We ran r²SCAN on r²SCAN+rVV10 geometries on a surface Ir atom (bonded to H and 9 Ir, and to Si of the adsorbate; 0.1 Å above the adsorbate-free surface's top heavy atom; one of 2 alike) beside reacted SiH2Cl2 (split into Cl2Si (on Ir) and 2 × H (on Ir)) on clean Ir(111) surface (adsorbed at an areal density of 0.98/nm²) (remark: other products may be lower) and found that its Q_Bader of Ir (ground state) is -0.50 e and its Bader charge on Ir in the core-hole state, including the charge of the hole is -0.60 e.